When Na replacing vanadium (Na(V)) in V₂AlC [#194] is calculated with RPBE on r2SCAN geometries (remark: not checked against measurements), the solution energy of Na relative to bulk Na and bulk V is 4.10 eV.
We ran HSE06 on defect complex of an oxygen vacancy and an added nitrogen atom near the a-HfO₂/a-Al₂O₃ heterointerface (in the amorphous Al₂O₃, 0.1 Å away from interface 1) (remark: one site in one model; the defect moves or rebonds away from this site; its depth differs with its charge) and found that its total spin moment in charge state +5 is 0.00 μB, its nearest-neighbour distance of the N atom (N–O), q = +5 is 1.226 Å and its net atomic charge on the N atom from IAO population analysis, charge state +5 is 0.40 e.
When an interstitial Al atom (Alᵢ) in ordered Mg₀.₇₅Cd₀.₂₅Te [#215] (ordered alloy) is calculated with r2SCAN+rVV10, the Bader charge of the Al atom in charge state +3 is 2.01 e, the Bader charge of the Al atom in charge state +1 is 0.42 e, the Bader charge of the Al atom in charge state 0 is 0.43 e and the Bader charge of the Al atom in charge state -1 is 0.50 e.
When the reaction Mo((CH₃)₃CN)2(N(CH₃)₂)2* → Mo(CH₃C(CH₂)(CH₃)N)((CH₃)₃CN)(N(CH₃)₂)2* + H* on Mo(321) precovered with 5.4 Si per nm² (in-plane cell area 1.67 nm²) is calculated with optB88-vdW//rev-vdW-DF2 (remark: the same calculation in rev-vdW-DF2 missed its lab check on clean surfaces' barriers), the barrier height from the adsorbed reactant to the transition state is 0.76 eV and the transition-state energy relative to the gas-phase reactant is -2.17 eV.
We ran r2SCAN on HSE06 geometries on the Zr-Zr pair (Zr(Si)–Zr(Si)) in α-quartz SiO₂ [#154] (charge +1, spin 1/2, about C1 symmetry, nucleus: Si with 4 O at 1.60 to 1.62 Å, 3.26 Å from the atom with the most spin) (remark: the isotropic part lacks core polarization) and found that its isotropic hyperfine interaction with the ²⁹Si nucleus is 1.95 MHz and its ²⁹Si dipolar hyperfine coupling T (A∥ = a_iso + 2T) is -0.44 MHz.
When the S-H pair (S(As)–Hᵢ) in zinc-blende GaAs (charge +1, spin 1/2, about C3v symmetry, nucleus: As with 4 Ga at 2.44 to 2.45 Å, 8.52 Å from the atom with the most spin, mean of 3 alike) is calculated with DD-PBE0 on HSE06 geometries (remark: this charge is never the stable one; the isotropic part lacks core polarization), the ⁷⁵As isotropic hyperfine coupling constant a_iso is 22.9 MHz and the axial component T of the As-75 hyperfine tensor (A∥ = a_iso + 2T) is 4.99 MHz.
When Ag on Ni's site in NiSi2 [Fm-3m] (rich limits set by the pure elements or spontaneous vacancies, ignoring other compounds) is calculated with r²SCAN (remark: not checked against measurements), the Ag impurity formation energy in the Ni-rich limit, referenced to bulk Ag is 3.26 eV and the Ag impurity formation energy in the Si-rich limit, referenced to bulk Ag is 2.92 eV.
When Fe migration by the interstitial mechanism in ZrN [Fm-3m] is calculated with RPBE on r2SCAN geometries (remark: not checked against measurements), the barrier to long-range 3D migration is 0.14 eV and the formation energy of the highest transition state for Fe migration, referenced to bulk Fe is 6.42 eV.
When C on N's site next to S on N's site in BN [F-43m] (in its lowest form at each charge) is calculated with HSE06 (remark: not checked against measurements), the trap level Et − Ev (0/+1) is 0.56 eV, the pressure coefficient of ε(+1/0) − EV is 0 meV/GPa and the ∂(E_CBM − ε(+1/0))/∂P is 4 meV/GPa.
We ran r2SCAN on HSE06 geometries on Ta replacing Al (Ta(Al)) in corundum (Al₂O₃) (charge +1, spin 1/2, about C1 symmetry, nucleus: Al with 6 O at 1.85 to 1.98 Å, 3.59 Å from the atom with the most spin) and found that its ²⁷Al quadrupolar coupling constant is 1.67 MHz and its Voronoi atomic spin population ρ is 0.004 electrons.
We ran LAK ΔSCF on r2SCAN geometries on the O atom (of those within 4 Å) whose 1s level changes most at an O vacancy holding two H (charge 0) in amorphous InGaZnO_x (In/Ga/Zn molar ratio 4/1/1) (remark: not checked against measurements; a learned potential made the glass; some sites include a lasting rearrangement of the glass) and found that its O 1s BE shift vs. the defect-free film's O mean (average of 7 sites) is 0.15 eV, its Eb(O 1s, lowest of 7 sites) − Eb(O 1s, defect-free film mean) is -0.18 eV, its highest O 1s core-level shift among 7 sites, relative to the mean O 1s binding energy of the defect-free film is 0.76 eV and its 1σ spread of the O 1s core-level binding-energy shift over 7 sites is 0.31 eV.
We ran harmonic transition-state theory on rev-vdW-DF2 on HCOOH(ads) → HCOO(ads) + H(ads) on Me-amd-precovered (2.4 nm⁻²) Ru(10-15) (1.69 nm² cell, Me-amd: N,N'-dimethylacetamidinate) (remark: this method missed its lab check on clean surfaces' barriers) and found that its base-10 logarithm of the forward reaction rate constant in s⁻¹ at 200 °C is 12.2, its base-10 logarithm of the forward reaction rate constant in s⁻¹ at 300 °C is 12.4, its base-10 logarithm of the forward reaction rate constant in s⁻¹ at 400 °C is 12.5 and its log10(k_rev/s⁻¹) at 300 °C, per site at unit coverages is 2.0.
We ran HSE06 ΔSCF on r2SCAN+rVV10 geometries on a surface Cu atom (bonded to O, and to O of the adsorbate; 0.6 Å below the adsorbate-free surface's top heavy atom) beside intact adsorbed acetylacetone (enol) on clean Cu₂O(111) slab (areal coverage of 0.81 per square nanometer) (remark: its lab check passed, but had no case like this; another termination may be more stable; the surface is metastable, as it has a lower form; includes a rearrangement of the slab; its calibration, in a metal, may not carry over; less sure for a transition metal in a compound) and found that its Cu 2p3/2 binding energy (referenced to the vacuum level of the adsorbate-free surface, calibrated to one measured line) is 937.74 eV.
We ran HSE06 on r2SCAN geometries on heavily Te-doped Si₃Ge (P-4m2) with 3.12% substitution on the Ge sublattice (3.8×10²⁰ cm⁻³) (ordered alloy, periodically repeated neutral dopants, lattice constants fixed at the undoped r2SCAN values, no SOC) (remark: not checked against measurements; the sampled k-points may miss some valleys) and found that its penetration of the Fermi level into the conduction band of the impurity-free host with as many electrons in a uniform positive background is 0.424 eV.
We ran r²SCAN on Mn replacing Al (Mn(Al)) in PtAl₂ [#225] (chemical potentials bounded by the elemental phases or spontaneous vacancy formation, competing compounds not considered) (remark: not checked against measurements) and found that its Mn impurity formation energy in the Pt-rich limit, referenced to bulk Mn is -0.58 eV and its Mn impurity formation energy in the Al-rich limit, referenced to bulk Mn is 0.87 eV.
We ran r2SCAN+rVV10 on a gain peak (mostly the bend of NH bonded to two Si; the higher in wavenumber of 2 such) in the infrared difference spectrum (after less before, reacting groups only, field normal to the surface, 20 cm-1 line width) of the step N-H* + B2H6 → N-B2H5* + H2 on β-Si₃N₄(0001) (NH₂: 6.0 nm⁻², NH: 6.0 nm⁻²) (in-plane cell area of 1.5 nm²) (remark: not checked against measurements; the product may have lower forms) and found that its gain in integrated IR intensity per cell, taken as that of one line of matching height is 9.5 km/mol.
When a regular Si-Si bond with added F near the interface of Si4O5N2 on Si(001) (0.1 Å into the amorphous Si4O5N2 from interface 2) is calculated with HISS (remark: one site in one model; a lower state of another sort isn't counted; not checked against measurements), the binding energy relative to an isolated F atom with the Fermi level at the Si valence band maximum (positive = bound) is 4.27 eV.
When the NiSi(010) surface step CH₃F(ad) → CH₃(ad) + F(ad) (Ni/Si-terminated, cell edges b < a < c) is calculated with harmonic transition-state theory on RPBE//rev-vdW-DF2 (remark: a structure isn't fully relaxed; the reactant is unbound in this method, so this means little), the base-10 logarithm of the forward reaction rate constant in s⁻¹ at 200 °C is 5.8, the base-10 logarithm of the forward reaction rate constant in s⁻¹ at 300 °C is 7.0 and the base-10 logarithm of the forward reaction rate constant in s⁻¹ at 400 °C is 7.8.
We ran LC-ωPBE-D3(BJ)/SMD//B3LYP-D4 on Zr silicate Zr-O scission by H₂O₂(aq) (cluster model Zr(OH)₃-OSi(OH)₃, no O-O scission) (3 added explicit waters, c(etchant) = 1 mol/L, via initial addition of the new group to the metal) (remark: this method missed its lab check; includes the metal's uptake of water; the metal may hold too few waters; forms with a further bridge, which can be much lower, were left out) and found that its G(reactant complex) − G(separated reactants) at 25 °C is -29.5 kJ/mol and its free energy of the third transition state (2 hydrogen transfers) relative to the isolated reactants at 25 °C is -22.7 kJ/mol.
When polar Pca2₁ HfO₂ containing La on 6.25% of cation sites together with compensating O-site vacancies on 1.56% of O sites ((001) film, +1% biaxial strain, Hf₃₀La₂O₆₃ SQS cell, homogeneous polarization switching via the tetragonal phase) is calculated with r2SCAN+rVV10 (remark: the tetragonal structure is no minimum here, so the path may pass by others), the volume per cation site (TS) is 34.30 Å³ and the calculated bandgap (at the transition state) is 4.0 eV.
We ran PBEsol on HSE06 geometries on vanadium replacing Hf in monoclinic HfO₂ [#14] (charge +2, spin 1/2, about C1 symmetry, nucleus: V with 6 O at 1.73 to 2.25 Å, part of the defect, 2.85 Å from the atom with the most spin) (remark: transition-metal guests' couplings missed their lab check; a lower, rearranged state exists) and found that its ⁵¹V isotropic HFCC is -0.47 MHz and its axial anisotropy (A∥ − A_iso)/2 of the ⁵¹V hyperfine tensor is 1.06 MHz.
When a Zn atom (bonded to 4 O; 2.90 Å from the defect) at an O vacancy with one H 2.5 Å away (charge -1; as H on metal; the missing O was bonded to 1 Ga and 2 Zn; the metals nearest to the vacant site are Zn at 1.3 Å, Ga at 1.7 Å, Ga at 2.8 Å, Zn at 2.9 Å and Zn at 3.4 Å) in amorphous In-Ga-Zn oxide (In:Ga:Zn = 1:3:6) is calculated with LAK on r2SCAN geometries (remark: such values missed their lab check; a learned potential made the glass; metals trap two of the electrons, and in HSE06 such forms are almost never as stable as charge +1), the ⁶⁷Zn quadrupole coupling constant (C_Q) is -20.4 MHz.
When Al on Zr's site next to La on Zr's site in monoclinic ZrO2 [P21/c] (charge -1, spin 1/2, about C1 symmetry, nucleus: Zr with 7 O at 2.02 to 2.34 Å, 3.62 Å from the atom with the most spin) is calculated with PBEsol on HSE06 geometries (remark: this charge is never the stable one; the isotropic part is numerically unsure by about 3 MHz; the isotropic part lacks core polarization), the isotropic hyperfine parameter a for zirconium-91 is 4.15 MHz.
When a surface Ti atom (bonded to H and 8 Si, and to Se of the adsorbate; level with the adsorbate-free surface's top heavy atom) beside reacted H2Se (split into HSe (on Si and Ti) and H (on Si and Ti)) on bare C54-TiSi2(001) (coverage 0.64 per nm²) is calculated with r2SCAN+rVV10 (remark: the thin slab distorts; the surface is metastable, as it has a lower form; other products may be lower), the Ti-H bond distance is 1.98 Å, the min. Ti-Si bond distance is 2.60 Å, the longest Ti–Si bond length is 3.01 Å and the surface–adsorbate Ti–Se bond length is 2.69 Å.
When the mean spectrum of 8 random O atoms in amorphous In-Ga-Zn oxide (In:Ga:Zn = 2:1:2) (defect-free, quenched sample 5, 1 eV broadening, energy scale calibrated to ZnO's measured peak) is calculated with LAK with a full core hole on r2SCAN geometries (remark: not checked against measurements; a learned potential made the glass), the O K-edge peak absorption cross section (single peak) is 0.91 Mb.
We ran rev-vdW-DF2 on Si₂H₆ adsorbed on the Cl-precovered (8.0 nm⁻²), Si-terminated (112) surface of tetragonal WSi₂ (in-plane cell area 1.24 nm²) (remark: the surface itself rearranges; the layer has a lower arrangement that the search missed; may include a further rebuilding of the surface) and found that its longest silicon-hydrogen bond length in the adsorbate is 1.50 Å and its intramolecular Si–Si bond length of the adsorbed species is 2.35 Å.
We ran RPBE on rescaled rev-vdW-DF2 geometries on atomic P on the Ir(100) surface (1.7 P atoms/nm², most stable site) (remark: the same calculation in rev-vdW-DF2 missed its lab check on pure metals; the real surface reconstructs, unlike this one; not fully relaxed) and found that its P chemisorption energy (gas ref. PH₃ − 3/2 H₂, exothermic negative) is -2.62 eV.
We ran RPBE-D3//r2SCAN+rVV10 on MgCp2 adsorbed on fluorinated anatase TiO2(101), with 5.2 terminal F and 5.2 bridging F per nm² (associative (non-dissociative) adsorption at 0.86 nm⁻²) (remark: not checked against measurements; its spin isn't that in which it was relaxed; partly dissociated, with a bond stretched by over 18%; the gap nearly closes, so it's sensitive to the cell and method) and found that its E_slab+ads − E_slab − E_ads,free is -1.29 eV.
When H interstitial in amorphous In-Hf-Zn-O (In:Hf:Zn = 3:1:2) (q = +1, O–H group with O–In = 2.10, 2.14 Å and H···O = 1.58 Å to the next O) is calculated with r²SCAN (remark: a learned potential made the glass; this method's wavenumbers just missed their lab check), the calculated harmonic O-H stretch frequency is 2745 cm^-1, the d_O-H is 1.014 Å and the Bader charge on H is 0.62 e.
When the F-H pair (F(O)–Hᵢ) in ordered Hf₀.₅Zr₀.₅O₂ [#7] (O site, 1 Hf + 2 Zr neighbours at a mean 2.11 Å, net moment 1 μB at charge +1 and 0 μB at charge 0, metastable form at charge 0) is calculated with r2SCAN + one-dimensional multiphonon theory with HSE06 coupling (remark: one charge is never the lowest (negative U); from an extrapolated curve; other routes probably dominate; such values missed their lab check badly, and real capture can be far faster), the electron capture cross section by direct multiphonon emission at 300 K for the defect in charge state +1 is 2.6e-17 cm².
We ran r2SCAN+rVV10 on a shorted capacitor of wurtzite Al0.86B0.14N (0001) between Ti-ended TiN(111) electrodes (8 cation planes thick, ordered alloy with zigzag chains of the rarer cation, rock-salt TiN strained to fit the film, single domain) (remark: this method missed its lab check; an interface reacted; includes any change in the interface's bonding) and found that its change in the interfacial barrier EC − EF on ferroelectric switching (P away from minus toward the electrode) is -0.50 eV and its effective electrode screening length (λ_eff) is -0.016 Å.
When the aqueous cleavage of the Si-O bond of Si(C(CH3)3)(CH3)2-OSiH3 (a cluster model of a silylated oxide or low-k film) by F⁻ (3 additional explicit H₂O, etchant at 1 mol L⁻¹, associative reaction path) is calculated with r2SCAN-D4/SMD//B3LYP-D4 (remark: this method missed its lab check; the change with temperature is unreliable), the log10 of the per-bond transition state theory rate in s⁻¹ at 80 °C in 1 M etchant is -4.5.